DFT results

r²SCAN gives BaIr<sub>4</sub>Bi<sub>12</sub> in Im-3 a formation energy of -0.19 eV/atom. r²SCAN gives NaPbBi<sub>7</sub>Si<sub>6</sub>O<sub>24</sub> in P3 a shear modulus of 33 GPa and a Young's modulus of 82 GPa.